[r²SCAN] thiospinel Co2FeS4, at 600 K: phonon frequency at 50% of cumulative κ_lat (grain size 100 nm) = 91 cm⁻¹, phonon frequency at 90% of cumulative κ_lat (grain size 100 nm) = 225 cm⁻¹
[r²SCAN] SnS2 (Fd-3m, #227): Fröhlich coupling constant αh = 1.7, dimensionless Fröhlich coupling strength for conduction electrons = 1.0
[r²SCAN] Ca3ScRhO6 (R-3c), at 600 K: κL along a in a single 100 nm grain = 1.9 W m-1 K-1, lattice thermal conductivity κL of an individual 100 nm crystallite along the b axis = 1.9 W m-1 K-1, single-grain lattice thermal conductivity κl (c axis, 100 nm grain) = 3.7 W m-1 K-1
[HSE] MgAgAs-type ErNiSb, holes: Seebeck coefficient at 600 K and a carrier concentration of 1e+18 cm⁻³ = 214 μV/K, Seebeck coefficient at 600 K and a carrier concentration of 1e+19 cm⁻³ = 320 μV/K, Seebeck coefficient at 600 K and a carrier concentration of 1e+20 cm⁻³ = 154 μV/K, Seebeck coefficient at 600 K and a carrier concentration of 1e+21 cm⁻³ = 46 μV/K